Computed values

r2SCAN+rVV10 gives an unsaturated bond on a Ga atom bonded to three N atoms, close to the interface of SiO2 on the polar faces of GaN (0.7 Å into the GaN from interface 1, the Ga face, (0001), of GaN against SiO2, total charge 0, reaction: Ga• + H2S → Ga-SH + H) (remark: one path at one site in one model; a route with other bond changes is lower; the released atom ends up bonded, not free; more than one step, with one saddle converged; not checked against measurements) a TS energy referenced to the separated reactants, neutral dangling bond and gas-phase H2S of 1.20 eV.